Computed values

- Hf₂Te(100) surface (C2/m), 7.5 Å slab: r2SCAN work function Φ 3.98 eV
- Ti₄Ta₃NbC₈ (P-1), S_C (site 4 of 4), 1 out of 16: r2SCAN+rVV10 (remark: doubtful: it includes the strain energy of another functional's geometry) substitution energy 0.66 eV
- WRuB₄(11-20) surface (P-6m2), 8.7 Å slab: PBEsol work function Φ 4.84 eV
- HfSnO₄, (001) film, around 10 Å in thickness, indices relative to the ordered structure's axes, outermost O exchanged for S: rev-vdW-DF2 ionization energy 6.95 eV
- CoPt₄Ni(110) surface (P4/mmm), 5.7 Å slab: PBEsol avg. NN distance rNN 2.551 angstrom, slab thickness between the outermost nuclei 3.756 angstrom, minimum nearest-neighbour distance 2.509 angstrom
- SrZn₂In (R3m): PET-OMat-S (machine-learned potential) minimum optical phonon frequency ω_min at the Γ point (imaginary modes negative) 77.08 cm-1
- Li2TeI6 (R-3), sheet, 1 layer: MGGAC (remark: doubtful) conduction-band effective mass 2.63 m0
- Zr₅Te₆ (P-3m1), K_Zr (site 1 of 4), 1 out of 15: PBEsol substitution energy 2.27 eV